Computed values

compound	symmetry	method	result
KHgIn3	I4mm	r²SCAN	reflectance (450 nm) 54 %; reflectance (550 nm) 64 %; reflectance (633 nm) 61 %; reflectance (650 nm) 59 %
Co3Sb4O6F6	R3	HSE	calculated band gap 3.67 eV